Computed values

- ZnAgSc₄ (P4/mmm, tetragonal), (110) facet, 4.6 Å thin film: DFT-HSE06 (remark: doubtful: it includes the strain energy of another functional's geometry) E_surf 1.08 J/m²
- Ti₅ZrC₆ (P3̄m1, trigonal): HSEsol electronic density of states near the Fermi level (within about 0.4 eV) 0.107 states/eV per atom
- MgCd3S2Se2 (Fmm2): DFT-r2SCAN unit cell dimension a 8.412 Å, lattice parameter b 8.433 Å, c-axis length 11.89 Å
- Zn₄Cd₂S₃Se₃ (Pm, monoclinic): DFT-r2SCAN unit cell dimension a 6.985 Å, lattice parameter b 3.987 Å, c-axis length 9.893 Å
- Mn₂NbHf (Fm3̄m, cubic), (110) facet, 4.3 Å thin film: optB88-vdW electronic density of states near the Fermi level (within about 0.2 eV) 1.236 states/eV per atom, spin polarization near E_F -28.78 %, max. atomic spin moment m_s 1.822 μ_B
- LiLaGe2 (Pnma), (001) surface, 5.4 Å film: r2SCAN+SOC E_vac − E_CBM 3.00 eV
- U2O2Te (I4/mmm): PBEsol+SOC (remark: doubtful) electronic density of states near the Fermi level (within about 0.2 eV) 1.744 states/eV per atom
- θ-CuAl₂ (I4/mcm, tetragonal), Ni on the Al site, 25% Ni doping: HISS electronic density of states near the Fermi level (within about 0.4 eV) 0.285 states/eV per atom